tetragonal magnesium zinc beryllium sulfide (Mg2ZnBeS4) in I-4 was studied in r2SCAN, where its formation energy per atom equals -1.34 eV/atom. Within r2SCAN+U, tetragonal thallium cobalt fluoride (TlCoF6) in I4/m is found to have a formation energy per atom of -2.03 eV/atom. orthorhombic strontium cobalt oxide (Sr2Co2O5) in Pbam was studied in r2SCAN+U, where its formation energy per atom equals -2.08 eV/atom. orthorhombic rhenium trioxide in Pnma was studied in PBE, where its formation energy per atom equals -1.24 eV/atom. Experimentally, ReO3 (Pm-3m) has a formation enthalpy of -605 kJ/mol (298 K). Within r2SCAN, orthorhombic SrNi5GeSi2 in Cmcm is found to have a formation energy per atom of -0.55 eV/atom. Within r2SCAN+rVV10, Mg4HgS5 in C2/m is found to have a formation energy per atom of -1.37 eV/atom. Al2SiCN2 in P3m1 was studied in r2SCAN, where its formation energy per atom equals -1.15 eV/atom. orthorhombic strontium ruthenium silicide (SrRu2Si2) in Fddd was studied in r2SCAN, where its formation energy per atom equals -0.76 eV/atom. Within r2SCAN+rVV10, orthorhombic potassium manganese iron sulfide (KMnFeS3) in C2221 is found to have a formation energy per atom of -1.01 eV/atom. monoclinic lutetium hafnium niobium oxide (LuHfNbO6) in Cc was studied in HSE06, where its formation energy per atom equals -3.33 eV/atom. Within r2SCAN+rVV10, tetragonal diindium tritelluride in I-4 is found to have a formation energy per atom of -0.40 eV/atom. Experiment gives In2Te3 (F-43m) a formation enthalpy of -47.4 kcal/mol (298 K, combustion calorimetry). Within r2SCAN, orthorhombic Sr3AsN in Pnma is found to have a formation energy per atom of -1.10 eV/atom. Within r2SCAN, rhombohedral intermetallic Np12Ir7 in R-3 is found to have a formation energy per atom of -0.42 eV/atom. tetragonal scandium platinum gold germanide (ScPt4AuGe) in P4/mmm was studied in r2SCAN, where its formation energy per atom equals -0.78 eV/atom. Within r2SCAN+U+rVV10, Rb2MnF5 in P4/mmm is found to have a formation energy per atom of -3.00 eV/atom. Within r2SCAN+U+rVV10, tetragonal cesium cobalt oxide (CsCoO2) in I-42d is found to have a formation energy per atom of -1.38 eV/atom.